First-principles data

ωB97M-V/C-PCM//B3LYP-D4 run on HCl-mediated splitting of the Sn–O bond in the SnF3-OSi(OH)3 cluster model of tin silicate in aqueous media, 3 extra explicit H2O, [preassociated etchant] = 1 M, via initial coordination of the entering group to the metal (remark: this method missed its lab check; the change with temperature is unreliable; the metal has fewer neighbors than in many solids, so may react far more easily than its film; the metal may hold too few waters; ωB97M-V's barriers on metals are below measured ones; forms with a further bridge, which can be much lower, were left out) finished: log10(k_Eyring/s⁻¹) per bond at 80 °C with 1 mol/L pre-associated etchant = 6.6